Computed values

We ran rev-vdW-DF2 on cyclo[CH2CHCHCHCHCH] on Si-terminated tetragonal WSi2(112) and found that its net adsorbate charge (Bader partitioning of the electron density) is -1.63 e, its work function change upon adsorption at one adsorbate per 1.24 nm² is -0.34 eV and its upper end of the adsorbate's harmonic vibrational spectrum is 3066 1/cm.